formula  case  functional  remark  result
Ge(100)-(2×1), with one H on each dimer atom  etch step (*Ge)GeH3 + *Ge-H → *Ge + *Ge + GeH4(g) (GeH4 leaving, with a neighbour's H; once the site has reacted with 2 H2), 1.28 nm² cell  HSE06-D3(BJ)//r2SCAN+rVV10  its k-points omit Γ, so the gap may be too wide; may include the relief of strain in an etched pit  calculated E_LUMO − E_HOMO of the reacted thin slab (surface states counted, any gas product removed) 0.73 eV; slab HOMO energy vs. vacuum after reaction, with any gas-phase product removed -5.23 eV; position of the slab's lowest empty electronic level after the step and loss of any gaseous product (vacuum level set to zero) -4.50 eV
Si0.5Ge0.5(100)-2×1 with one H saturating the dangling bond of each dimer atom  etch step (*Si)Ge(OH)3 + H2O(g) → *SiH + Ge(OH)4(g) (H2O breaking the last Ge-Si back bond; once the site has reacted with 2 H2O), Ge site with initial Ge-O bond lengths of 1.78, 1.79 and 1.80 Å and Ge-Si of 2.39 Å, cleavage of the 2.39 Å bond, 1.22 nm² surface cell  HSE06-D3(BJ)//r2SCAN+rVV10  its k-points omit Γ, so the gap may be too wide; may include the relief of strain in an etched pit; one random arrangement of the alloy  calculated E_LUMO − E_HOMO of the reacted thin slab (surface states counted, any gas product removed) 2.24 eV; position of the slab's lowest empty electronic level after the step and loss of any gaseous product (vacuum level set to zero) -3.05 eV
NH2/NH-terminated a-Si3N4 (4.3 NH2 nm⁻², 4.3 NH nm⁻²)  etch step (*N)2SiF2 + HF(g) + H2O(g) → (*N)SiF3 + *NH + H2O(g) (HF breaking the Si-N back bond, with H2O as the proton's relay; once the site has reacted with 1 HF; the site also has a dative bond to *NH), at the Si that starts bonded to F at 1.64, F at 1.68, N at 1.86, N at 1.96 and N at 1.96 Å, whose 1.86 Å bond breaks, 1.16 nm² cell  HSE06-D3(BJ)//r2SCAN+rVV10  includes the relief of any strain from the step before; its edge-sharing tetrahedra may be unusually reactive; one patch of a glass that a learned potential made; one site of one small amorphous model; other bonds change too; the surface is metastable, as it has a lower form  calculated E_LUMO − E_HOMO of the reacted thin slab (surface states counted, any gas product removed) 4.88 eV; slab HOMO energy vs. vacuum after reaction, with any gas-phase product removed -5.74 eV; position of the slab's lowest empty electronic level after the step and loss of any gaseous product (vacuum level set to zero) -0.86 eV
α-cristobalite SiO2(101) surface with 4.9 single silanol groups/nm²  reaction Mg-O-H* + SiCl4 → Mg-O-SiCl3* + HCl (next cycle's ligand exchange; following O-H* + MgCp2 → O-Mg(C5H5)* + CpH and then O-Mg(C5H5)* + H2O → O-Mg(OH)* + CpH; the grafted Mg is bonded to two O and one OH of the surface), 1.63 nm² supercell  HSE06-D3(BJ)//r2SCAN+rVV10  the starting surface has a lower form  calculated band gap of the thin slab before the reaction step (surface states included) 6.67 eV; E_HOMO (slab, vs. vacuum, before reaction) -8.13 eV; pre-reaction slab LUMO (vs. vacuum) -1.46 eV; calculated thin-slab band gap with surface states for the product surface after any gaseous product has desorbed 6.88 eV; energy of the slab's highest occupied state with respect to vacuum after reaction and desorption of any gaseous byproduct -8.46 eV; slab ε_LUMO referenced to the vacuum level (after the step, any evolved gas removed) -1.58 eV